Compound; System; Theory; Remark; Segregation energy relative to the slab center (negative = favorable) [eV per Ti]
vacuum-separated HfO2 (101) slab containing 6 cation planes and constructed from the tetragonal structure (space group P42/nmc); indexed on a 3.6 × 3.6 × 5.2 Å cell, with 2 H2O taken up on each face, doped with 1 Ti for Hf per 45 Å² cell, dopants in the outermost cation layer at the face with the lower vacuum level before doping; one-shot HSE06 on r2SCAN+rVV10 orbitals and geometries; "the same calculation in r2SCAN+rVV10 missed its lab check; includes the doped film's leaving its phase"; -0.684